1. Na2Lu2SO3 in C2, no. 5: optB88-vdW (remark: doubtful: it includes the strain energy of another functional's geometry) ΔE_mix vs. I41/amd NaLuO2 and I41/amd NaLuS2 166.1 meV/atom